First-principles data

| Compound | Symmetry | System | Method | Remark | Result |
|---|---|---|---|---|---|
| V5Mo4Rh | P4/mmm | (101) surface, 5.9 Å film | r2SCAN+SOC | - | electronic density of states near the Fermi level (within about 0.2 eV) 0.903 states/eV per atom |
| BaMnPF | P4/nmm | (100) surface, 7.9 Å film | DFT (LDA) | - | electronic density of states near the Fermi level (within about 0.2 eV) 0.779 states/eV per atom; spin polarization P close to the Fermi level -36.18 %; maximum local spin moment 2.991 μ_B |
| (10-11) Sc6TaO12 surface | R-3, No. 148 | film 11.8 angstroms in thickness | DFT-r2SCAN | - | electronic density of states near the Fermi level (within about 0.2 eV) 0.458 states/eV per atom |
| Sr4Cu2Al3 | C2/m, No. 12 | - | DFT-HSE06 | - | electronic density of states near the Fermi level (within about 0.2 eV) 0.507 states/eV per atom |
| (100) MgPd2Ag6 surface | C2/m, No. 12 | film 11.5 angstroms in thickness | DFT-PBEsol | doubtful | electronic density of states near the Fermi level (within about 0.2 eV) 0.336 states/eV per atom |
| La2GaAl5 | Amm2, No. 38 | - | r2SCAN+SOC | doubtful | electronic density of states near the Fermi level (within about 0.2 eV) 0.278 states/eV per atom |
| (010) VMo3 surface | Immm, No. 71 | film 4.4 angstroms in thickness | N12 | - | electronic density of states near the Fermi level (within about 0.2 eV) 1.358 states/eV per atom |
| (10-10) BaNiGa2 surface | R-3m, No. 166 | film 3.6 angstroms in thickness | DFT-PBEsol | - | electronic density of states near the Fermi level (within about 0.2 eV) 1.213 states/eV per atom |
| PrMnGe | P4/nmm, No. 129 | - | PBEsol+SOC | - | electronic density of states near the Fermi level (within about 0.2 eV) 2.398 states/eV per atom; maximum local spin moment 1.904 μ_B; largest magnitude of the atomic orbital moment μL 1.354 μ_B |
| (010) MoCr surface | Cmmm, No. 65 | film 10.7 angstroms in thickness | DFT-PBEsol | - | electronic density of states near the Fermi level (within about 0.2 eV) 0.962 states/eV per atom |
| CaScBi2 | R-3m | (11-20) surface, 12.7 Å film | WC | - | electronic density of states near the Fermi level (within about 0.2 eV) 0.541 states/eV per atom |
| VWMoRu | F-43m | (110) surface, 8.7 Å film | DFT-r2SCAN | - | electronic density of states near the Fermi level (within about 0.2 eV) 0.844 states/eV per atom |
| V3Ru2 | P4/mmm, No. 123 | - | DFT-HSE06 | - | electronic density of states near the Fermi level (within about 0.2 eV) 0.751 states/eV per atom |
| BaSr2Zn | - | (110) thin film, around 8 Å in thickness, indices relative to the ordered structure's axes, outermost Ba exchanged for Ca | DFT-HSE06 | doubtful | electronic density of states near the Fermi level (within about 0.2 eV) 0.960 states/eV per atom |
| (100) HfPd2Cu surface | Pmmn, No. 59 | film 6.8 angstroms in thickness | r2SCAN+SOC | - | electronic density of states near the Fermi level (within about 0.2 eV) 0.304 states/eV per atom |
| (001) LaNiCu2 surface | P-1, No. 2 | film 6.0 angstroms in thickness | SG4 | - | electronic density of states near the Fermi level (within about 0.2 eV) 0.879 states/eV per atom |